Computed values

Compound  System  Method  Remark  Binding energy ΔEb at EF − EV(Si) = 0 (reference: H interstitial 8.6 Å into the Si, positive for a bound state) [eV]  E_bind w.r.t. interstitial H lying 8.6 Å into the Si (mid-gap Fermi energy in Si, positive for exothermic binding) [eV]  Eb (relative to H_i at 8.6 Å depth in Si, EF = EC of Si, positive if bound) [eV]
Si dangling bond (backed by three Si) with added H near the interface of nitrided SiO2 on Si(001)  at a depth of 1.4 Å in the Si from interface 1  HSE  one site in one model; a lower structure may be missing; this method missed its lab check  2.07  2.63  2.22